Computed values

Formula; Space group; Case; Theory; Remark; Result
MgRu2O6; P42/mnm; neutral ruthenium-site vacancy, Ru-rich; r²SCAN; ends as Mg on Ru's site, 3.6 Å from a vacancy of Mg; defect formation energy 6.80 eV
LaCuSe2; P21/c; hydrogen at an interstitial site; DD-RSH-CAM; -; "(+/−) transition level above the valence band 1.03 eV; (+/−) transition level below the conduction band 0.88 eV"
Y3N2; R-3m; -; r2SCAN+rVV10; -; "wavenumber shift per unit pressure of the highest-lying mode 6.1 cm-1/GPa; Grüneisen parameter γi of the highest-wavenumber mode 1.40; min. Grüneisen γ (modes ≥ 50 cm-1) 1.1"
ZrCuAuAl; P-6m2; -; r²SCAN; -; "principal component of the electric field gradient at the gold site 1.57 ×10²¹ V/m²; Au quadrupolar asymmetry parameter ηQ 0.00"